Simulation summary

| formula | symmetry | system | theory | remark | result |
|---|---|---|---|---|---|
| ScAl | Pm-3m | Na migration by the vacancy mechanism, on Sc's site, paired with a vacancy of Sc | DFT (r2SCAN) | - | Bader charge of Na (in the lowest state) 0.75 e; magnetic moment of Na (in the lowest state) 0 μB; relaxation volume (in the lowest state) -6.6 Å³; shortest Na-Al distance (in the lowest state) 2.96 Å; shortest Na-Sc distance (in the lowest state) 3.27 Å |
| substitutional sodium on an iridium site in a-Ir45Ta55 | - | mean of the per-site values | DFT (r2SCAN) | a learned potential made the glass | Bader charge of Na 0.72 e; Bader volume of Na 6.5 Å³; magnetic moment of Na 0 μB; distance from Na to its nearest atom 2.60 Å |